{"formula": "VZn7", "sg": "Fm-3m", "xc": "HSE06", "remark": "doubtful: it includes the strain energy of another functional's geometry", "E_f [eV/atom]": 0.01}
{"formula": "monoclinic Mg3Zn3S2Se4", "sg": "Cm", "xc": "PET-MAD-S 1.6 (machine-learned potential)", "elastic Debye temperature θD [K]": 289.1}
{"formula": "Fe2Co3Pt", "sg": "P4mm", "xc": "PBEsol", "remark": "doubtful: it relaxed to a cell whose proportions differ from the given one's by over 8%", "calculated band gap [eV]": 0.00}
{"formula": "orthorhombic CdBe3S3Se", "sg": "Pmm2", "case": "[100] axis strained uniaxially by +1.5%", "xc": "PBEsol", "minimum optical phonon frequency ω_min at the Γ point (imaginary modes negative) [cm⁻¹]": 65.61}